Calculated properties

At the DFT (r2SCAN) level, tetragonal DyP2Ru2 (space group I4/mmm, no. 139) shows an interband ε_2 at 3 eV of 12 and an interband ε_2 at 5 eV of 11.